Crystal & Space group & Theory & Result \\
\hline
Pt-Cu compound PtCu$_{5}$ & C2/m & r²SCAN & resistivity times mean free path along worst axis 10.6 ×10⁻¹⁶ Ω m² \\
SmCo2P2 & I4/mmm & r²SCAN & field gradient Vzz (Co) -2.38 ×10²¹ V/m²; field gradient's asymmetry (Co) 0.00; quadrupole coupling size (Co) 24.2 MHz; highest NQR line (Co) 5.19 MHz; field gradient Vzz (P) 6.21 ×10²¹ V/m²; field gradient's asymmetry (P) 0.00 \\